Calculated properties

formula	system	theory	remark	result
single bromine atom substituted into the copper lattice 3.7 Å beneath the (110) face	-	rev-vdW-DF2	this method missed its lab check on pure metals	E_f(Br_Cu) vs. HBr(g) − 0.5 H2(g) and solid Cu 2.17 eV
Pd in place of one Si atom in the top plane of the Si-terminated C54-TiSi2(111) surface	axes a < b < c	rev-vdW-DF2	this method missed its lab check on pure metals; the clean surface is partly reconstructed; metastable, as the impurity lies lower away from the site	energy to replace one silicon atom with palladium using the elemental solids as reservoirs 0.41 eV; E_segr from a like site at 4.4 Å depth to this site (negative if exothermic) -0.29 eV
As in place of one Si atom 1.4 Å below the Si-terminated MnP-type RhSi(011) surface	axes b < a < c	rev-vdW-DF2	this method missed its lab check on pure metals	E_form(As_Si) with respect to AsH3(g) − 3/2 H2(g) and solid Si -0.26 eV; E_segr from a like site at 4.2 Å depth to this site (negative if exothermic) -0.17 eV
one Ta atom in W(110) (substitutional site, top surface layer)	-	BEEF-vdW on rescaled rev-vdW-DF2 geometries	the same calculation in rev-vdW-DF2 missed its lab check on pure metals	energy to replace one tungsten atom with tantalum using the elemental solids as reservoirs -0.63 eV; E_segr from a like site at 4.4 Å depth to this site (negative if exothermic) -0.14 eV
TaSi2(10-12) slab with one Ge atom substituted at the Ta site 4.2 Å below its Si-terminated surface	-	r2SCAN+rVV10 on rescaled rev-vdW-DF2 geometries	the same calculation in rev-vdW-DF2 missed its lab check on pure metals	energy to replace one tantalum atom with germanium using the elemental solids as reservoirs 4.80 eV
single W_Rh defect on a site 4.5 Å under the stepped (211) surface of Rh	-	BEEF-vdW on rescaled rev-vdW-DF2 geometries	the same calculation in rev-vdW-DF2 missed its lab check on pure metals	energy to replace one rhodium atom with tungsten using the elemental solids as reservoirs -0.86 eV
Pt substituting for one Ru atom at a depth of 2.1 Å in Al/Ru-terminated RuAl(110)	-	r2SCAN+rVV10 on rescaled rev-vdW-DF2 geometries	the same calculation in rev-vdW-DF2 missed its lab check on pure metals; the slab may have a lower magnetic state	energy to replace one ruthenium atom with platinum using the elemental solids as reservoirs -1.35 eV; E_segr from a like site at 4.2 Å depth to this site (negative if exothermic) 0.12 eV
gallium incorporated at one lattice site of the silicon plane that terminates the (112) surface of tetragonal WSi2	-	BEEF-vdW on rescaled rev-vdW-DF2 geometries	the same calculation in rev-vdW-DF2 missed its lab check on pure metals	E_form(Ga_Si) with respect to GaH3(g) − 3/2 H2(g) and solid Si -1.73 eV; E_segr from a like site at 4.4 Å depth to this site (negative if exothermic) -1.11 eV
Cu_Mo in MoSi2(110) (tetragonal, Mo/Si termination, site depth 4.6 Å)	-	rev-vdW-DF2	this method missed its lab check on pure metals	energy to replace one molybdenum atom with copper using the elemental solids as reservoirs 3.10 eV
W in place of one Ni atom 5.0 Å below the Ni/Si-terminated NiSi(010) surface	axes b < a < c	RPBE on rescaled rev-vdW-DF2 geometries	the same calculation in rev-vdW-DF2 missed its lab check on pure metals	substitution energy of W for Ni relative to solid W and ferromagnetic bulk Ni 2.05 eV
As in place of one Si atom in the top plane of the Ru/Si-terminated CsCl-type RuSi(110) surface	-	r2SCAN+rVV10 on rescaled rev-vdW-DF2 geometries	the same calculation in rev-vdW-DF2 missed its lab check on pure metals	E_form(As_Si) with respect to AsH3(g) − 3/2 H2(g) and solid Si -0.52 eV; E_segr from a like site at 4.2 Å depth to this site (negative if exothermic) -1.52 eV
F in place of one Al atom 2.2 Å below the Al/Ir-terminated IrAl(110) surface	-	rev-vdW-DF2	this method missed its lab check on pure metals; metastable, as the impurity lies over 1 eV lower away from the site	E_f(F_Al) vs. HF(g) − 0.5 H2(g) and solid Al 5.78 eV; E_segr from a like site at 4.4 Å depth to this site (negative if exothermic) 0.06 eV
Ti in place of one N atom 0.8 Å below the N-terminated ε-TaN(10-11) surface	Ti does not stay on-site when relaxed	RPBE on rescaled rev-vdW-DF2 geometries	the same calculation in rev-vdW-DF2 missed its lab check on pure metals	substitution energy (Ti taken from solid Ti, N returned to gaseous NH3 minus 3/2 H2) 1.54 eV
Mg substituting for one Ni atom at a depth of 2.1 Å in Al/Ni-terminated NiAl(110)	-	BEEF-vdW on rescaled rev-vdW-DF2 geometries	the same calculation in rev-vdW-DF2 missed its lab check on pure metals	substitution energy of Mg for Ni relative to solid Mg and ferromagnetic bulk Ni 1.79 eV; E_segr from a like site at 4.2 Å depth to this site (negative if exothermic) -0.28 eV
Sn in place of one Co atom 0.1 Å below the Co/Si-terminated CoSi(100) surface	Sn relaxes off the site	r2SCAN+rVV10 on rescaled rev-vdW-DF2 geometries	the same calculation in rev-vdW-DF2 missed its lab check on pure metals; the slab may have a lower magnetic state; the clean slab may be magnetic; metastable, as the impurity lies lower away from the site	substitution energy (Sn taken from solid α-Sn, Co returned to ferromagnetic solid Co) 0.22 eV
single fluorine atom substituted into the iridium lattice 1.8 Å beneath the (100) face	-	RPBE on rescaled rev-vdW-DF2 geometries	the same calculation in rev-vdW-DF2 missed its lab check on pure metals; the real surface reconstructs, unlike this one	E_f(F_Ir) vs. HF(g) − 0.5 H2(g) and solid Ir 4.72 eV; E_segr from a like site at 3.8 Å depth to this site (negative if exothermic) 0.06 eV